Simulation summary

formula, symmetry, case, functional, result
hexagonal Co3 Ta1, No. 194, -, r²SCAN, DOS within ~0.2 eV of EF 0.802 states/eV per atom
tetragonal Ca1 Ge6 Ni4 (001), No. 121, 13.1 Å film, r²SCAN+rVV10, DOS within ~0.2 eV of EF 0.393 states/eV per atom
monoclinic Ga1 Pt2 Zr2 (100), No. 15, 17.7 Å film, HSEsol, DOS within ~0.2 eV of EF 0.591 states/eV per atom
hexagonal Al1 C2 Sn1 Ti4, No. 187, -, LDA, DOS within ~0.2 eV of EF 0.363 states/eV per atom
Ag2Zn8Ga, C2/m, "(001) surface, 19.0 Å film", optPBE-vdW, DOS within ~0.2 eV of EF 0.278 states/eV per atom
cubic Mo1 Ti1 V2 (110), No. 216, 6.5 Å film, LDA, DOS within ~0.2 eV of EF 1.569 states/eV per atom
tetragonal Co1 Fe1 Mn1 Pd1, No. 99, -, HSE06, DOS within ~0.2 eV of EF 0.363 states/eV per atom; spin polarisation in the vicinity of the Fermi level -50.29 %; largest single-site spin moment (m_max) 3.854 μB
beta-TcCl3, -, "nanosheet, 2 layers", rVV10, DOS within ~0.2 eV of EF 1.166 states/eV per atom